Calculated properties

When W diffusion along the (10-12)[1-210] symmetric tilt grain boundary in hcp Ru is calculated with GGA-PBEsol (remark: the same calculation in r2SCAN missed its lab check), the activation energy including any defect formation (along [1-210]) is 4.14 eV, the activation energy including any defect formation (along [10-1-1]) is 4.48 eV, the activation energy in the easiest direction minus the bulk's is -1.42 eV and the activation energy in the easiest direction minus the bulk's, plus the segregation energy is -1.66 eV.

When S diffusion along the Σ3 (111)[1-10] symmetric tilt grain boundary in fcc Rh is calculated with r²SCAN (remark: this method missed its lab check), the activation energy including any defect formation (along [1-10]) is 2.07 eV, the activation energy including any defect formation (along [11-2]) is 2.07 eV, the activation energy in the easiest direction minus the bulk's is -0.10 eV and the activation energy in the easiest direction minus the bulk's, plus the segregation energy is -0.18 eV.